Calculated properties

CoSSe (P2$_{1}$3) | r²SCAN | saturation magnetization: 0.25 T | degree of spin polarisation at the Fermi energy: 100 %
chromium(II) fluoride (P2$_{1}$/c) | r2SCAN+U | saturation magnetization: 1.19 T
yttrium platinum chromium oxide YPtCrO$_{6}$ (P-31c) | r²SCAN | saturation magnetization: 0.11 T | degree of spin polarisation at the Fermi energy: 100 %
Ni15Zn4Ga (P4/mmm) | r²SCAN | saturation magnetization: 0.36 T | degree of spin polarisation at the Fermi energy: -60 %